Calculated properties

m-HfO2, Se_O defect, charge +1, spin 1/2, on the O site with 3 Hf at a mean 2.08 Å, about C1 symmetry, nucleus: O with 3 Hf at 2.05 to 2.25 Å, 2.44 Å from the atom with the most spin by HSE06 (remark: this charge is never the stable one) → spin-up minus spin-down p occupation in the atom's PAW sphere 0.180 electrons